Compound  Case  Functional  Remark  Electron-impact ionization rate coefficient (Maxwellian electrons, kT = 2 eV) [m³/s]  Electron-impact ionization rate coefficient (Maxwellian electrons, kT = 3 eV) [m³/s]  Electron-impact ionization rate coefficient (Maxwellian electrons, kT = 5 eV) [m³/s]  Electron-impact ionization rate coefficient (Maxwellian electrons, kT = 10 eV) [m³/s]
gaseous Pt(MeCp)Me3  name: trimethyl(methylcyclopentadienyl)platinum  binary-encounter-Bethe (BEB) theory on G0W0 levels//ωB97X-D3(BJ)  not checked against measurements  1.4e-15  9.3e-15  5.3e-14  2.5e-13